LDA gives CoRu(001) (Cmcm, no. 63) (11.7 Å film) a density of states within about 0.2 eV of the Fermi energy of 1.528 states/eV per atom, a degree of spin polarisation around EF of -3.20 % and a highest spin moment of any atom of 1.069 Bohr magnetons.
optB88-vdW gives rock-salt niobium carbide(001) (11.1 Å film) a density of states within about 0.2 eV of the Fermi energy of 0.369 states/eV per atom.
GGA-PBE gives the (001) surface of TiPt8 (I4/mmm) (7.9 Å film) a density of states within about 0.2 eV of the Fermi energy of 1.029 states/eV per atom.
GGA-PBEsol predicts that ordered W0.6Mo0.4(110) (I4/mmm, no. 139) (6.7 Å film) (remark: doubtful) has a density of states within about 0.2 eV of the Fermi energy of 0.999 states/eV per atom.
GGA-PBE gives CrPtSb2 (P-3m1, no. 164) a density of states within about 0.2 eV of the Fermi energy of 0.565 states/eV per atom, an average Fermi velocity of 5.328 10⁵ m/s, a degree of spin polarisation around EF of -1.97 % and a highest spin moment of any atom of 3.605 Bohr magnetons.
LDA predicts that a nanosheet of PtSe2Te2Ti (Pm, no. 6) (1 layer) has a density of states within about 0.2 eV of the Fermi energy of 0.343 states/eV per atom.
PW91 predicts that the (001) surface of C11b NbSi2 (I4/mmm) (16.3 Å film) has a density of states within about 0.2 eV of the Fermi energy of 0.326 states/eV per atom.
LDA predicts that Mo5Ti(101) (P4/mmm, no. 123) (9.0 Å film) has a density of states within about 0.2 eV of the Fermi energy of 0.934 states/eV per atom.
PW91 gives Al2Cu(001) (Immm, no. 71) (4.1 Å film) a density of states within about 0.2 eV of the Fermi energy of 0.388 states/eV per atom.
GGA-PBE gives C3TaTi2(010) (Immm, no. 71) (8.8 Å film) a density of states within about 0.2 eV of the Fermi energy of 0.231 states/eV per atom.
GGA-PBE gives the (11-20) surface of W2CSi (P-6m2) (5.9 Å film) a density of states within about 0.2 eV of the Fermi energy of 0.495 states/eV per atom.
LDA predicts that a nanosheet of HfS2TaTe2 (P2/m, no. 10) (2 layers) has a density of states within about 0.2 eV of the Fermi energy of 0.516 states/eV per atom.
LDA predicts that a nanosheet of Nb2O3PdS3 (Cm, no. 8) (1 layer) has a density of states within about 0.2 eV of the Fermi energy of 0.131 states/eV per atom.
GGA-PBE gives chromium nitride(11-20) (P-6m2, no. 187) (5.3 Å film) (remark: doubtful) a density of states within about 0.2 eV of the Fermi energy of 0.790 states/eV per atom.
GGA-PBEsol gives the (110) surface of In (Im-3m) (10.5 Å film) (remark: doubtful) a density of states within about 0.2 eV of the Fermi energy of 0.513 states/eV per atom.
BLYP gives the (010) surface of Pd2SiGe (Pmc21) (18.5 Å film) a density of states within about 0.2 eV of the Fermi energy of 0.360 states/eV per atom.
revPBE gives the (001) surface of W4GaS8 (F-43m) (9.8 Å film) a density of states within about 0.2 eV of the Fermi energy of 0.363 states/eV per atom.
MS2 gives BGaNSb (P3m1, no. 156) a density of states within about 0.2 eV of the Fermi energy of 0.115 states/eV per atom.
GGA-PBE gives iron palladium (R-3m, no. 166) a density of states within about 0.2 eV of the Fermi energy of 0.922 states/eV per atom, an average Fermi velocity of 3.719 10⁵ m/s, a degree of spin polarisation around EF of -68.79 %, a GH of 63.92 GPa, a VRH Young's modulus of 169.8 GPa and an elastic tensor component C11 of 255.6 GPa.
GGA-PBE predicts that AlNTi2 MAX phase has a density of states within about 0.2 eV of the Fermi energy of 0.477 states/eV per atom.
r²SCAN predicts that CoFe3(010) (Immm, no. 71) (4.0 Å film) has a density of states within about 0.2 eV of the Fermi energy of 0.713 states/eV per atom, a degree of spin polarisation around EF of -68.70 % and a highest spin moment of any atom of 2.904 Bohr magnetons.
GGA-PBEsol gives Hf2N3Nb(001) (Immm, no. 71) (19.0 Å film) a density of states within about 0.2 eV of the Fermi energy of 0.416 states/eV per atom.
GGA-PBEsol predicts that PtRh(10-10) (R-3m, no. 166) (3.9 Å film) has a density of states within about 0.2 eV of the Fermi energy of 1.921 states/eV per atom.
LDA (VWN) gives the (010) surface of TiSi (Cmmm) (10.3 Å film) a density of states within about 0.2 eV of the Fermi energy of 0.734 states/eV per atom.
LDA gives the (10-10) surface of VMoN2 (P-3m1) (9.7 Å film) a density of states within about 0.2 eV of the Fermi energy of 0.516 states/eV per atom.
r²SCAN gives Al5CoNi(010) (Cm, no. 8) (7.0 Å film) a density of states within about 0.2 eV of the Fermi energy of 0.533 states/eV per atom.
GGA-PBEsol predicts that IrRu (P-6m2, no. 187) has a density of states within about 0.2 eV of the Fermi energy of 0.911 states/eV per atom and an average Fermi velocity of 5.316 10⁵ m/s.
GGA-PBEsol predicts that CdPtY(110) (I4mm, no. 107) (5.2 Å film) has a density of states within about 0.2 eV of the Fermi energy of 0.797 states/eV per atom.
LDA (VWN)+SOC predicts that hcp ruthenium(0001) (4.3 Å film) has a density of states within about 0.2 eV of the Fermi energy of 1.315 states/eV per atom.
LDA gives CaF2-type cobalt disilicide a density of states within about 0.2 eV of the Fermi energy of 0.353 states/eV per atom and an average Fermi velocity of 7.377 10⁵ m/s.
PBE+D4 gives CSi3(11-20) (R3m, no. 160) (10.0 Å film) a density of states within about 0.2 eV of the Fermi energy of 0.294 states/eV per atom.
GGA-PBEsol predicts that ordered Hf0.2Ti0.8N (Immm, no. 71) has a density of states within about 0.2 eV of the Fermi energy of 0.393 states/eV per atom.